r²SCAN predicts that LiSr3TcO6 (R-3c) has a hole mass (in the ab plane) of 21 m_e and a hole mass (along c) of 2.1 m_e.
r²SCAN gives Ba1 O6 Sr2 U1 (No. 7) a hole mass (along b) of 3.3 m_e, a hole mass (at 2° from a) of 3.3 m_e and a hole mass (at 2° from the normal to the ab plane) of 7.2 m_e.
r²SCAN gives O11 Pb1 Ta4 (No. 155) a hole mass (in the ab plane) of 5.4 m_e and a hole mass (along c) of 4.0 m_e.
r²SCAN gives ordered BaSr1.5Ca0.5MgSi2O8 (No. 6) a hole mass (along a) of 2.0 m_e, a hole mass (along b) of 9.9 m_e and a hole mass (along c) of 10 m_e.
r²SCAN predicts that BaAgCrSe3 (P21/m) has a hole mass (along b) of 0.30 m_e, a hole mass (at 9° from the normal to the bc plane) of 1.7 m_e and a hole mass (at 9° from c) of 5.7 m_e.
r2SCAN+rVV10 predicts that Bi1 Cl6 Cu1 Tl1 (No. 5) has a hole mass (at 21° from [10−1]) of 2.7 m_e, a hole mass (at 19° from [101]) of 9.7 m_e and a hole mass (along b) of 16 m_e.
r2SCAN+rVV10 predicts that Ce1 Rb1 Se3 Sn1 (No. 11) has a hole mass (along b) of 22 m_e.
r²SCAN gives Mg2NbPd3Sb3 (Cc) a hole mass (at 13° from [101]) of 0.66 m_e, a hole mass (along b) of 0.69 m_e and a hole mass (at 13° from [10−1]) of 0.95 m_e.
r²SCAN predicts that TlIn3S5 (C2/m) has a hole mass (along c) of 1.0 m_e, a hole mass (along b) of 1.1 m_e and a hole mass (normal to the bc plane) of 5.6 m_e.
r2SCAN+rVV10 predicts that Rb2Na2ThS4 (C2/m) has a hole mass (along b) of 1.5 m_e, a hole mass (at 3° from a) of 4.0 m_e and a hole mass (at 3° from the normal to the ab plane) of 42 m_e.
r2SCAN+rVV10 gives Mg2Ga2Se4S (P-3m1) a hole mass (in the ab plane) of 1.1 m_e.
r2SCAN+rVV10 predicts that Er1 S8 Tb3 Tl4 (No. 166) has a hole mass (in the ab plane) of 0.59 m_e and a hole mass (along c) of 0.20 m_e.
r2SCAN+rVV10 predicts that At1 Lu1 S1 (No. 59) has a hole mass (along a) of 0.19 m_e, a hole mass (along c) of 1.1 m_e and a hole mass (along b) of 1.6 m_e.
r²SCAN gives Al1 Nb1 O8 Sr4 (No. 14) a hole mass (along a) of 8.4 m_e and a hole mass (along b) of 24 m_e.
r2SCAN+rVV10 predicts that Cl5 F1 Rb2 Si1 (No. 107) has a hole mass (in the ab plane) of 1.2 m_e.
r²SCAN predicts that CsPaPuO6 (Imma) has a hole mass (along c) of 9.2 m_e, a hole mass (along a) of 12 m_e and a hole mass (along b) of 18 m_e.
r2SCAN+rVV10 predicts that Tl6SCl4 (P4/mnc) has a hole mass (in the ab plane) of 1.2 m_e and a hole mass (along c) of 0.12 m_e.
r2SCAN+rVV10 gives AgScP2Se6 (P-31c) a hole mass (in the ab plane) of 1.8 m_e and a hole mass (along c) of 1.6 m_e.
r2SCAN+rVV10 predicts that Ga2 Mg1 Se6 Te1 (No. 15) has a hole mass (at 5° from [101]) of 0.36 m_e, a hole mass (at 21° from c) of 2.0 m_e and a hole mass (along b) of 4.5 m_e.
r²SCAN predicts that Be2 F8 Na1 Tl3 (No. 164) has a hole mass (in the ab plane) of 1.9 m_e and a hole mass (along c) of 3.3 m_e.
r2SCAN+rVV10 predicts that Mo1 O8 P2 (No. 12) has a hole mass (along b) of 2.6 m_e.
r2SCAN+U+rVV10 gives RbBiMnI6 (P312) a hole mass (in the ab plane) of 8.1 m_e and a hole mass (along c) of 23 m_e.
r2SCAN+U predicts that In3 O7 W1 (No. 1) has a hole mass (at 12° from the normal to the ac plane) of 10 m_e, a hole mass (at 18° from a) of 24 m_e and a hole mass (at 19° from c) of 27 m_e.
r2SCAN+rVV10 gives Na3ErBi2Se6 (C2/m) a hole mass (at 4° from a) of 0.28 m_e, a hole mass (along b) of 0.82 m_e and a hole mass (at 4° from the normal to the ab plane) of 1.5 m_e.
r2SCAN+rVV10 gives Na2TlRhCl6 (R3) a hole mass (in the ab plane) of 2.9 m_e and a hole mass (along c) of 2.6 m_e.
r²SCAN gives F1 K2 O3 Ta1 (No. 107) a hole mass (in the ab plane) of 1.1 m_e.
r2SCAN+rVV10 predicts that KSnS4 (P21/c) has a hole mass (along b) of 1.0 m_e, a hole mass (at 20° from the normal to the bc plane) of 1.1 m_e and a hole mass (at 7° from [10−1]) of 3.5 m_e.
r2SCAN+U gives Ca1 Co2 F6 (No. 162) a hole mass (in the ab plane) of 12 m_e.
r2SCAN+rVV10 predicts that Cu1 Na2 P2 Rb3 (No. 194) has a hole mass (in the ab plane) of 3.5 m_e and a hole mass (along c) of 1.4 m_e.
r2SCAN+rVV10 predicts that Bi3 Br4 Gd1 O4 (No. 99) has a hole mass (in the ab plane) of 1.3 m_e.
r²SCAN predicts that Ba9 O24 Si6 Y2 (No. 148) has a hole mass (in the ab plane) of 14 m_e and a hole mass (along c) of 10 m_e.
r²SCAN gives cesium dititanate (Cs2Ti2O5) (No. 12) a hole mass (along b) of 4.3 m_e, a hole mass (at 4° from the normal to the bc plane) of 12 m_e and a hole mass (at 4° from c) of 23 m_e.